{"formula": "an O vacancy near the interface of amorphous Al2O3 on amorphous SiO2", "case": "3.7 Å into the amorphous Al2O3 from interface 1, at a site bonded to 3 Al", "xc": "TASK", "remark": "one site in one model; includes a wider rearrangement of the stack; not converged with the cell's size; a lower structure may be missing; the same calculation in HSE06 missed its lab check", "Fermi level above the amorphous Al₂O₃ VBM at which charge states +2 and 0 have equal formation energy [eV]": 3.03}